Within r2SCAN, TiNiRhCu (Pmmm) is found to have a maximum ρλ over the transport axes of 37.1 ×10⁻¹⁶ Ω m².

Bi4 Cu1 Ni2 (Cmcm, no. 63) was studied in r2SCAN+rVV10, where its maximum ρλ over the transport axes equals 35.4 ×10⁻¹⁶ Ω m².

Mg3Au12Ga (P4/mmm) was studied in r2SCAN, where its maximum ρλ over the transport axes equals 12.2 ×10⁻¹⁶ Ω m².

Within r2SCAN, YCoIrSi2 (I-4m2) is found to have a maximum ρλ over the transport axes of 20.4 ×10⁻¹⁶ Ω m².

Within r2SCAN+rVV10, Y6BiAs4 (Cmcm) is found to have a maximum ρλ over the transport axes of 107 ×10⁻¹⁶ Ω m².

Within r2SCAN, VMnAlC (P-3m1) is found to have a maximum ρλ over the transport axes of 35.8 ×10⁻¹⁶ Ω m² and a spin polarization of the current of -21 %.

Ce1 S3 Yb1 (Cmcm, no. 63) was studied in r2SCAN, where its maximum ρλ over the transport axes equals 246 ×10⁻¹⁶ Ω m².

Ti3W (Cmcm) was studied in r2SCAN, where its maximum ρλ over the transport axes equals 12.3 ×10⁻¹⁶ Ω m².